Within r2SCAN+rVV10, N at the coincidence interface of Mo(110) with two sheets of graphene (one solute atom per 1.12 nm², matched at 16:22 surface cells, rotated by 6.2°, graphene strained by -0.1% and -2.6%) (remark: not checked against measurements; an idealized interface, with no sites tried inside the graphene; may not be fully relaxed) is found to have a free-surface segregation energy from an interstitial site in bulk Mo (negative if bound) (solute on the graphene fracture surface) of 3.57 eV.